DFT results

| crystal | symmetry | case | method | remark | defect formation energy at the valence band maximum (q = 0) [eV] | defect formation energy at the valence band maximum (q = -1) [eV] |
|---|---|---|---|---|---|---|
| BaSb2B2O7 | R32 | K_Ba center, at the chemical potential limit most favorable to the defect | r2SCAN with HSE06 band edges | further charges may be stable | 2.62 | 3.14 |